Calculated properties

Formula; Space group; Functional; Magnetic moment per atom [μ_B/atom]
thallium lutetium magnesium oxide (TlLuMg₂O₅); P6₃/mmc; DFT (r2SCAN); 0.00